Computed values

When the Sn_Si-Ge_Si associate in low quartz (SiO₂) (charge 0, atom: Sn with 4 O at 1.91 to 1.92 Å, part of the defect) is calculated with HSE06 ΔSCF on r2SCAN geometries (remark: such values missed their lab check, which had only other elements), the core-level Sn 3d binding-energy shift (relative to Sn on Si's site at charge 0) is -0.05 eV. When wurtzite ZnO with uncompensated vacancies on 4.17% of the O sites (stress-free, Zn48O46 cell, lowest unconstrained path found for polarization reversal in 48 formula units) is calculated with r2SCAN+rVV10 (remark: not checked against measurements), the switching barrier is 62.2 meV per formula unit. We ran transition-state theory with Eckart tunneling on PW6B95-D3(BJ)//ωB97X-D3(BJ) on gas-phase silyl group transfer between MoO₂I₂ and SiH₄ producing MoO₂(SiH₃)I and HI (remark: not checked against measurements) and found that its log10 of the rate constant in cm³ molecule⁻¹ s⁻¹ (100 °C, high-pressure limit) is -34.3, its log10 of the rate constant in cm³ molecule⁻¹ s⁻¹ (200 °C, high-pressure limit) is -29.7, its log10 of the rate constant in cm³ molecule⁻¹ s⁻¹ (300 °C, high-pressure limit) is -26.6 and its log10 of the rate constant in cm³ molecule⁻¹ s⁻¹ (400 °C, high-pressure limit) is -24.5. We ran r²SCAN on a freestanding 2.33 nm (110) film of Ir-Al compound IrAl in Pm3̄m, no. 221 (11 monolayers) (remark: not checked against measurements) and found that its excess energy over the bulk crystal (0 K) is 0.142 eV/atom and its excess energy per nominal surface area (0 K) is 1.97 J/m². When the reaction MoCp2Cl2* + Al(CH3)3* → MoCp2Cl* + Al(CH3)3Cl* on Mo(110) is calculated with r2SCAN+rVV10//rev-vdW-DF2 (remark: the same calculation in rev-vdW-DF2 missed its lab check; the barrier may be far too high, as the path may not begin at the reactant's lowest pose; DFT didn't follow the whole path), the activation barrier from the separately adsorbed reactants is 0.92 eV. We ran LAK on r2SCAN geometries on an O atom (bonded to 4 In; 3.68 Å from the defect) at interstitial H (charge -1; as H on metal; nearest metals Zn at 1.6 Å, Zn at 1.7 Å, Ga at 2.7 Å, In at 2.9 Å and In at 3.3 Å) in melt-quenched amorphous InGaZnO₄ (quench rate 3 K/ps) (remark: such values missed their lab check; a learned potential made the glass; usually not the lowest form at this charge) and found that its quadrupole coupling C_Q of ¹⁷O is 2.66 MHz. When Cu on Ge's site in diamond-cubic Ge in Fd-3m (in its lowest form at each charge) is calculated with r²SCAN (remark: the spin is unsure), the lowest principal value of the elastic dipole (positive if it expands the crystal) (charge -1, Fermi level at the valence band top) is -8.9 eV, the middle principal value of the elastic dipole (positive if it expands the crystal) (charge -1, Fermi level at the valence band top) is 1.5 eV and the highest principal value of the elastic dipole (positive if it expands the crystal) (charge -1, Fermi level at the valence band top) is 1.5 eV. We ran B3LYP-D4/C-PCM on the intermediate in the aqueous oxidation of the Ge-H bond of Ge(SiH3)F2-H (a cluster model of SiGe) by H2O2 (3 further explicit waters, etchant at 1 mol/L, multistep oxidation; at this point: adduct) and found that its Ge-H distance (bond to the leaving group) is 1.531 Å, its Ge-O distance (new bond) is 1.908 Å and its angle between the new bond and the bond to the leaving group is 112 degrees. We ran DD-PBE0 on the N_O defect in a-In-Ga-Zn-O with a cation ratio of In:Ga:Zn = 2:1:1 (EF at CBM, vs. ½N₂ and ½O₂, original O-site coordination: 1 Zn (1.98 Å) + 3 In (2.07, 2.15, 2.28 Å)) (remark: a learned potential made the glass; not checked against measurements, and a related check on crystals missed; a single hole may be bound too weakly; one site in one model) and found that its formation energy (charge 0) is 5.13 eV. We ran harmonic transition-state theory on RPBE//rev-vdW-DF2 on dissociation of adsorbed CH₃CH₂CH₂C into CH₃CH₂CHC* and H* on Si-terminated C54 TiSi₂(111) and found that its log10 of the forward rate constant in s⁻¹ (200 °C) is 5.1, its log10 of the forward rate constant in s⁻¹ (300 °C) is 6.4, its log10 of the forward rate constant in s⁻¹ (400 °C) is 7.4 and its log10 of the backward rate constant in s⁻¹ (300 °C, per site at unit coverages) is 8.2. When an O atom (bonded to 1 In, 1 Ga and 1 Zn; 3.83 Å from the defect) at interstitial H (charge -1; as a hydroxyl; nearest metals Zn at 2.4 Å, Zn at 2.6 Å, In at 2.7 Å, In at 2.7 Å and Zn at 2.8 Å) in amorphous In-Ga-Zn-O (In:Ga:Zn = 2:1:3) is calculated with r²SCAN (remark: not checked against measurements; a learned potential made the glass; it may ionize in a larger cell; metals trap two of the electrons, and in HSE06 such forms are almost never as stable as charge +1; includes a lasting rearrangement of the glass; without the cell's charged background, about 0.2 eV higher per unit of positive charge; with the core hole its sign may differ), the initial-state O 1s binding-energy shift (relative to its element's mean in the defect-free film) is 0.12 eV and the initial-state O 1s binding-energy shift (relative to the same atom without the defect) is -0.07 eV. We ran ωB97M-V/C-PCM//B3LYP-D4 on the aqueous cleavage of the Si-O bond of Si(OH)3-OHf(OH)3 (a cluster model of a silicate of Hf) by OH⁻ (3 further explicit waters, etchant at 1 mol/L, an alternative to the lowest path found, associative path) (remark: this method missed its lab check; the metal has fewer neighbors than in many solids, so may react far more easily than its film; the metal may hold too few waters; forms with a further bridge, which can be much lower, were left out) and found that its Gibbs energy barrier at 25 °C (largest rise from the reactants or any minimum reached first) is 80.5 kJ/mol. We ran LAK on Ti₂CS MAX phase (r²SCAN geometry) and found that its mean Fermi velocity is 4.49 ×10⁵ m/s. When the etch step COF2(g) → COF (on 1 O and 1 Ti) + F (on 1 Ti) (COF2 breaking its C-F bond) on clean (101) surface of TiO₂ (anatase, I4_1/amd) (1.16 nm² slab model) is calculated with HSE06-D3(BJ)//r2SCAN+rVV10 (remark: not checked against measurements; the path starts from an adduct; the saddle covers only a later part of the step; the saddle covers only part of the step), the reverse barrier is 1.42 eV. We ran r2SCAN+rVV10 on hexagonal wurtzite ZnO with 6.25% oxygen deficiency in the form of uncompensated vacancies (variable-cell relaxation to zero stress, Zn₄₈O₄₅ supercell) and found that its density is 5.884 g/cm³, its effective polar phonon frequency (perpendicular to c) is 390 cm-1 and its effective polar phonon frequency (along c) is 375 cm-1. We ran HSE06 on Ba_Hf in monoclinic HfO₂ in P2₁/c, no. 14 (total magnetic moment 1 μB for q = +1 and 0 μB for q = 0) (remark: the host also self-traps holes; from an extrapolated curve; such barriers missed their lab check, and real ones can be far lower) and found that its classical capture barrier from the configuration-coordinate curves (hole capture at charge 0) is 0.03 eV and its Marcus capture barrier (hole capture at charge 0) is 0.05 eV. We ran scalar-relativistic r2SCAN on a system of two uncharged Tc atoms in free space (zero of energy at infinitely separated atoms, lowest electronic state obtained) (remark: not checked against measurements) and found that its interaction energy (0.7 Å apart) is 895.5 eV, its interaction energy (0.8 Å apart) is 524.6 eV and its interaction energy (0.9 Å apart) is 304.3 eV. When Ag on the Co site at the Σ11 (113)[11̄0] symmetric tilt grain boundary in fluorite CoSi₂ (one segregated atom for every 0.94 nm² of boundary) is calculated with r²SCAN (remark: not checked against measurements), the segregation energy from a substitutional site in bulk CoSi2 (negative if bound) (most stable site) is -0.80 eV. We ran rev-vdW-DF2//r2SCAN+rVV10 on RuO₄/Cl/Si₀.₅Ge₀.₅(100)-(2×1) with 1 ML Cl, i.e. one Cl per surface dimer atom (coverage 0.82 per nm², reacted: split into RuO2 (on Ge and Si), O (on Ge and Si) and O (on Si), 2 Ru-O bonds opened) (remark: not checked against measurements; one random arrangement of the alloy; other products may be lower) and found that its reactive adsorption energy from the gas (negative if exothermic) is -4.75 eV. We ran B3LYP-D4/C-PCM on the first intermediate in the aqueous cleavage of the Si-Si bond of SiH(SiH3)2-SiH3 (a cluster model of silicon) by NH2O⁻ (3 further explicit waters, etchant at 1 mol/L, associative path; at this point: adduct) and found that its Si-Si distance (bond to the leaving group) is 2.496 Å, its Si-O distance (new bond) is 1.915 Å and its angle between the new bond and the bond to the leaving group is 175 degrees. We ran LAK on r2SCAN geometries on a Zn atom (neighbours O at 1.93, 1.96, 2.00 and 2.03 Å; nearest metal Zn at 2.91 Å; 5.93 Å from the defect) at an O vacancy holding one H (charge 0; as H on metal; the missing O was bonded to 1 Ga and 2 Zn; nearest metals Ga at 1.6 Å, Zn at 2.1 Å, Zn at 2.9 Å, Zn at 3.1 Å and Zn at 3.5 Å) in a-Ga-Zn-O (cation ratio Ga:Zn = 1:5) (remark: a learned potential made the glass; this form is never the stable one in HSE06) and found that its net s spin on the atom (in its PAW sphere) is 0.001 electrons, its net p spin on the atom (in its PAW sphere) is 0.001 electrons and its net d spin on the atom (in its PAW sphere) is 0.001 electrons. When (0001)-oriented wurtzite Al₀.₆₇Sc₀.₃₃N between shorted (111)-oriented platinum electrodes (8 cation planes thick, ordered alloy with zigzag chains of the rarer cation, fcc Pt strained to fit the film, abrupt single-domain model, with Mg in place of all the outermost cations at its top interface, polarized toward the top interface, polarity named as it started, planes counted from the interface that the polarization points away from) is calculated with r2SCAN+rVV10 (remark: not checked against measurements; the film didn't stay uniform, so its phase and any polarization are only the starting ones), the density of states at the Fermi level in cation plane 1 is 0.020 per eV per cation, the density of states at the Fermi level in cation plane 2 is 0.0028 per eV per cation, the density of states at the Fermi level in cation plane 3 is 0.00032 per eV per cation, the density of states at the Fermi level in cation plane 4 is 6e-05 per eV per cation, the density of states at the Fermi level in cation plane 5 is 0.00013 per eV per cation and the density of states at the Fermi level in cation plane 6 is 0.00028 per eV per cation. We ran HSE06 on an O atom (bonded to 1 Si at 1.65 Å, 1 Zr at 2.25 Å and 1 Hf at 2.35 Å; 0.9 Å into the amorphous Hf0.5Zr0.5O2 from the interface) in a stack of amorphous Hf0.5Zr0.5O2 on amorphous SiO2 (remark: one small model of the interface) and found that its intrinsic-atomic-orbital (IAO) charge of O (ground state) is -0.90 e. We ran PBE0-D3(BJ)//ωB97X-D3(BJ) on the gas-phase protolysis Ni(CH2CHCH2)Cp + HI → Ni(CH2CHCH2)I + CpH (remark: the same calculation in ωB97M-V missed its lab check on transition metals' reaction enthalpies) and found that its reaction enthalpy at 298 K is 20.9 kJ/mol.